(101)-oriented α-cristobalite SiO2 with 4.9 × 10¹⁴ surface F atoms/cm², surface Si atom (bonded to F and 3 O, and to N of the adsorbate; 1.2 Å below the adsorbate-free surface's top heavy atom) beside intact adsorbed Sn(NMe2)4, coverage 0.61 × 10¹⁴ cm⁻²
functional: r2SCAN ΔSCF on r2SCAN+rVV10 geometries
remark: its lab check passed, but had no case like this
Si 2p3/2 binding energy (referenced to the vacuum level of the adsorbate-free surface, calibrated to one measured line): 109.40 eV
XPS chemical shift of Si 2p3/2 from the substrate component: -0.38 eV
Si 2p3/2 XPS shift due to initial-state effects, measured from the substrate's own peak: 0.02 eV
final-state (screening) contribution to the Si 2p3/2 binding energy shift from the substrate line: -0.40 eV

wurtzite zinc monoxide, platinum in an interstitial position (Pt_i), in the lowest-lying minimum on its diffusion path
functional: r2SCAN meta-GGA
remark: a rival form or path lies close; not checked against measurements
relaxation volume in charge state 0: 19.4 Å³

β-Si3N4(0001) functionalized with NH2 at 6.0/nm² and NH at 6.0/nm², band of the antisymmetric N-H stretch of NH2 bonded to Hf (the lower in wavenumber of 2 such; one mode per cell) at the reacting site after the step N-H* + N-Hf(NH2)3* → (N)2Hf(NH2)2* + NH3 (earlier: HfCl4 binds at N-H and loses Cl as HCl, then NH3 replaces the grafted group's Cl with NH2, releasing HCl (three times)), cell area 1.5 nm²
functional: r2SCAN+rVV10
remark: not checked against measurements; the product may have lower forms
IR band intensity per simulation cell (electric field along the surface normal): 0.0 km/mol

clean TiC(100), ordered monolayer of the carboxylic acid C13H26O2 (R-COOH → RCOO* + ½ H2, R = dodecyl), molecular coverage 4.29 nm⁻², 2 per periodic cell
functional: rev-vdW-DF2
remark: this kind of calculation missed its lab check; such changes were mostly too negative
ΔWF upon coating: -0.50 eV

PtAl2 (platinum dialuminide) [Fm-3m, #225], interstitial iodine (I_i) diffusion, host Pt pushed off its site and replaced by I in the relaxed initial state
functional: r2SCAN+rVV10 on rescaled r2SCAN geometries
remark: not checked against measurements; the lowest interstitial has a host atom off its site, which may take a high barrier to reach; in the undisturbed crystal it would dissolve less, bind to vacancies much more strongly and perhaps move faster
migration barrier for 3D diffusion without ZPE correction: 2.60 eV
ZPE-corrected 3D migration barrier (ZPE from r2SCAN): 2.59 eV

fluorine loss from adsorbed SiCl3F (SiCl3F* → SiCl3* + F*) on the Si/Ti-terminated C54-TiSi2(131) slab with bulk axes a < b < c
functional: rev-vdW-DF2
remark: not checked against measurements
reaction energy at infinite separation of the adsorbed species: -2.08 eV

Ga-P bond oxidation in an aqueous medium with H2O2 as the oxidizing agent (GaP represented by a Ga(OH)2(H2O)-PH2 cluster), stepwise oxidation mechanism, +1 explicit H2O, 1 M etchant
functional: DLPNO-CCSD(T)/CBS//B3LYP-D4 plus ωB97M-V/SMD solvation
remark: this method missed its lab check; includes the metal's uptake of water; the metal may hold too few waters
G_rel of the product complex (25 °C, reference: infinitely separated reactants): -356.7 kJ/mol

inward hopping of F atoms at the NiSi(111) surface with Ni/Si termination, b < a < c setting, 1.3 F/nm², from the most stable surface site to the most stable site within 2.15 Å of the surface
functional: r2SCAN+rVV10 on rescaled rev-vdW-DF2 geometries
remark: not checked against measurements; a whole plane shifted sideways, so it may depend on the slab's size; the saddle leads to a state with a displaced host atom
energy barrier for the entire pathway, neglecting zero-point vibrational energy: 3.94 eV

Ir(111), with a quarter layer of O in fcc hollows (2×2), Cl atom (bonded to S; one of 2 alike) of intact adsorbed SOCl2, coverage 0.98 per nm²
functional: RPBE ΔSCF on r2SCAN+rVV10 geometries
remark: not checked against measurements; at best metastable, as a reacted form is lower
Cl 2p3/2 BE shift (after adding the work function of the surface without adsorbates, reference: Cl attached to S in SOCl2 vapor): -2.94 eV

(110) facet of CuI, reaction Cu* + I* + PMe3(g) → Cu vacancy + CuI(PMe3)(g) at a top Cu atom (originally bonded to 3 I), 1.52 nm² surface cell
functional: HSE06-D3(BJ)//r2SCAN+rVV10
remark: not checked against measurements; includes a rearrangement of the surface; the vacancy's form may be peculiar to r2SCAN+rVV10
energy of the overall reaction per atom removed: 2.22 eV

gaseous ScEt2(NH2)⁻, doublet, rearranged, anion of: amidodiethylscandium
functional: ωB97X-D3(BJ)
Hirshfeld charge on Sc: 0.11 e
Hirshfeld spin density on Sc: 0.90

α-aluminum(III) oxide, phosphorus atom occupying an aluminum lattice site (PAl), C3-symmetric defect with net charge -1
functional: RPBE at r2SCAN's lattice
average P–O bond length over 3 bonds to the defect P: 1.901 Å